L12 PtCo3, biaxially strained by -0.8% in the (110) plane by r²SCAN -> calculated bandgap energy 0.0 eV
Zr3Ti3CoSeS (P-6, hexagonal) by HSE06 -> calculated bandgap energy 0.0 eV
ordered Sn0.5Ge1.5Pb5 (R3m, rhombohedral) by PBEsol -> volume 36 A^3/atom
ReTe2Cl12 (P-1, triclinic) by r2SCAN+rVV10 -> net magnetization 0.2 μB per atom
Zn8S5Se2Te (P3m1, trigonal), biaxially strained by +1.5% in the (0001) plane by LDA -> calculated bandgap energy 0.3 eV
Sc3GaAl4N8 (Cm, monoclinic) by MACE-MPA-0+D3(BJ) (machine-learned potential) -> ΔHf -1.5 eV/atom
Eu2SiN2O2 (P-3m1) by HSE06 (remark: doubtful) -> calculated bandgap energy 1.6 eV
LaSc3O6 (Imm2, orthorhombic), biaxially strained by -0.5% in the (010) plane by r²SCAN -> cell length a 5.684 angstrom, cell length b 8.050 angstrom, cell parameter along the c axis 5.472 angstrom, ρ 4.905 g/cm3, average distance from each atom to its closest neighbor 2.088 angstrom, smallest first-neighbour distance of oxygen 2.067 angstrom
CaRhO6Br (P312) by HSE06 -> C13 58.52 GPa, C33 130.9 GPa, C44 46.87 GPa, Poisson's ratio (Hill) 0.286, polycrystalline longitudinal elastic wave velocity vl 6.442 km/s, transverse elastic wave velocity in the polycrystal 3.529 km/s
Fe3Pd2Ni (Imma, orthorhombic) by PBEsol -> longest Fe bond length in the first coordination shell 2.739 angstrom
Zr3Pt2Ni (P21/m, monoclinic) by PBEsol -> ΔHf -0.9 eV/atom
HfClI3 (P63mc, hexagonal) by rev-vdW-DF2 -> volume 43 A^3/atom